Simulation summary

When a (110)-oriented slab of Ti5Ru3 (thickness ≈ 9 Å) is calculated with HISS, the density of states within about 0.2 eV of the Fermi energy is 0.418 states/eV per atom. When a (100)-oriented Ag2Cu3 surface (#123) (t_film = 9.8 Å) is calculated with DFT (r2SCAN), the density of states within about 0.2 eV of the Fermi energy is 0.310 states/eV per atom. When a (100)-oriented Y2Ni2Sn surface (#127) (t_film = 10.9 Å) is calculated with DFT (PBEsol), the density of states within about 0.2 eV of the Fermi energy is 0.558 states/eV per atom. We ran HISS on the (100) surface of Zr2PtGe2 (P4/mbm) (13.1 Å film) and found that its density of states within about 0.2 eV of the Fermi energy is 0.348 states/eV per atom. When a (110)-oriented Ti2CoGa surface (#123) (t_film = 9.8 Å) is calculated with v2-sregTM, the density of states within about 0.2 eV of the Fermi energy is 1.020 states/eV per atom. When a (110)-oriented BaZn2 surface (#74) (t_film = 10.5 Å) is calculated with DFT (PBEsol), the density of states within about 0.2 eV of the Fermi energy is 0.665 states/eV per atom. When the (110) surface of CrPt5 (P4/mmm) (3.8 Å film) is calculated with DFT (PBEsol), the density of states within about 0.2 eV of the Fermi energy is 1.518 states/eV per atom, the degree of spin polarisation around EF is 7.73 % and the maximum local spin moment is 0.621 μB. When a (001)-oriented slab of NbRhPt3 (~8 Å slab cut parallel to {110} of the tetragonal parent structure, with Ta occupying the outermost Nb sites) is calculated with hybrid DFT (HSE06), the density of states within about 0.2 eV of the Fermi energy is 0.504 states/eV per atom. We ran HSE06+D3(BJ) on a sheet of NbW2S5Te (Cm) (1 layer) and found that its density of states within about 0.2 eV of the Fermi energy is 0.237 states/eV per atom. We ran vdW-DF-cx on a (110) film of ZrRhCuIn (about 9 Å thick, with Au for the outermost Cu) and found that its density of states within about 0.2 eV of the Fermi energy is 0.711 states/eV per atom. When La2PtAs2 (#194) is calculated with hybrid DFT (HSE06), the density of states within about 0.2 eV of the Fermi energy is 0.105 states/eV per atom. When a (100)-oriented YRh2B2C surface (#139) (t_film = 5.6 Å) is calculated with DFT (r2SCAN), the density of states within about 0.2 eV of the Fermi energy is 0.342 states/eV per atom. When a (100)-oriented Sr2GaSbP surface (#11) (t_film = 13.9 Å) is calculated with r²SCAN+SOC, the density of states within about 0.2 eV of the Fermi energy is 0.355 states/eV per atom. We ran TM on CuGe2As3 (#44) and found that its density of states within about 0.2 eV of the Fermi energy is 0.106 states/eV per atom. When SrAu2Cu (#166) is calculated with HISS, the density of states within about 0.2 eV of the Fermi energy is 0.220 states/eV per atom and the avg. Fermi velocity vF is 9.878 10⁵ m/s. We ran vdW-DF3-opt2 on a (101)-oriented V4WIr5 surface (#123) (t_film = 10.8 Å) (remark: doubtful: the cells may differ in a second way, such as a distortion that only some of them made, so their differences needn't come from the stated change) and found that its density of states within about 0.2 eV of the Fermi energy is 0.968 states/eV per atom.